{"formula": "PbAc₂NiO₆", "sg": "C2/m", "xc": "r2SCAN+U", "largest spin moment within a sphere [μB]": 1.67}
{"formula": "Tl₂SnClF₅", "sg": "I4mm", "xc": "HSE06 hybrid DFT", "calculated band gap [eV]": 4.92}
{"formula": "KH₂PO₃S", "sg": "Cm", "xc": "r2SCAN meta-GGA", "energy of formation [eV per atom]": -1.63}
{"formula": "BaLa₂Rh", "sg": "R-3m", "xc": "r2SCAN meta-GGA", "net moment [μB per atom]": 0.00}